DFT results

ordered Sn$_{0.5}$Ge$_{1.5}$Pb$_{3}$ [I-4m2, tetragonal], (001) biaxial strain, ε = -3% | PBEsol | average volume per atom: 34 Å^3/atom